Computed values

Al3Ga3P2As2Sb2 (Pc), 2 + 2 superlattice
functional: r2SCAN+D3(BJ)
remark: doubtful: it includes the strain energy of another functional's geometry
formation enthalpy: -0.38 eV per atom

YLuO3 (P3m1), 1 + 1 superlattice
functional: GW (G₀W₀@PBE)
remark: doubtful: the result may have an error that comes from the set-up or the analysis
theoretical band-gap energy: 4.46 eV